First-principles data

crystal & case & theory & length of the new Sn-Cl bond in the product [Å] \\
\hline
hydroxylated α-cristobalite SiO2(101) (4.9 OH/nm², single silanols) & etch step (*O)3Sn(OH) + HCl(g) → (*O)3SnCl + H2O(g) (HCl replacing OH; Sn in place of the reacting Si atom), 1.63 nm² cell & r²SCAN+rVV10 & 2.28 \\